DFT results

* Ni2Cs3Se4 (space group No. 11): r2SCAN formation energy -0.9 eV atom⁻¹
* MnNiMgO4 (space group No. 74): r2SCAN+U formation energy -2.0 eV atom⁻¹
* NaInTe2 (space group R-3m): r2SCAN+rVV10 formation energy -0.7 eV atom⁻¹
* ZnCo4Mg3Ge3Sb (space group No. 129): r2SCAN formation energy -0.2 eV atom⁻¹
* Pt6Co3Nb20Si (space group No. 6): r2SCAN formation energy -0.4 eV atom⁻¹
* Ga4Be4SbAs3Te4 (space group No. 17): r2SCAN+rVV10 formation energy -0.4 eV atom⁻¹
* TiPtO4 (space group No. 65): r2SCAN formation energy -2.0 eV atom⁻¹
* Ga9Co10Mn (space group No. 87): r2SCAN formation energy -0.2 eV atom⁻¹